Simulation summary

| Compound | Space group | System | Theory | Remark | Relative change in volume ΔV/V0 [%] |
|---|---|---|---|---|---|
| Ba2AuAg3Ge4 | P-4m2 | at 3 GPa | r2SCAN meta-GGA | - | -4.013 |
| Rh8Co | I4/mmm, No. 139 | 4 GPa | DFT (PBEsol) | doubtful: the cells may be in different spin or electronic states, so their differences needn't come from the stated change | -0.922 |
| Sc3InAlN5 | R3m, No. 160 | 2 GPa | r2SCAN meta-GGA | - | -0.902 |
| Sn3SeTe2 | I4/mmm, No. 139 | 2 GPa | r2SCAN meta-GGA | - | -3.851 |
| tantalum disulphide | R-3m, No. 166 | 1.5 GPa | r2SCAN+D3(BJ) | - | -3.125 |
| In2GaTe2S | P4mm | at 2 GPa | r2SCAN+D3(BJ) | - | -5.684 |
| CaCoSb2 | P4/nmm, No. 129 | 4 GPa | DFT (PBEsol) | - | -6.163 |
| Sn4C2TeSe | P-6m2, No. 187 | 3 GPa | r2SCAN meta-GGA | - | -3.293 |
| RuCoSi4 | R-3m, No. 166 | 10 GPa | r2SCAN meta-GGA | - | -4.586 |
| Ba4CuAgAu2O8 | I4/mmm | at 10 GPa | r2SCAN meta-GGA | - | -9.828 |
| CsScS2 | P63/mmc | at 1.5 GPa | HSE06 hybrid DFT | - | -2.823 |
| Nb2TiTa2C5 | R3m, No. 160 | 8 GPa | r2SCAN meta-GGA | - | -2.429 |
| In7P2As4Sb | R3m, No. 160 | 6 GPa | r2SCAN meta-GGA | - | -8.227 |
| yttrium orthotantalate | P-4m2, No. 115 | 7.5 GPa | r2SCAN meta-GGA | - | -3.571 |
| Sn2ZrS4Te2 | P-3m1, No. 164 | 2 GPa | r2SCAN+rVV10 | - | -5.664 |
| TiZrPtS6 | P3m1, No. 156 | 1 GPa | r2SCAN+D3(BJ) | - | -2.576 |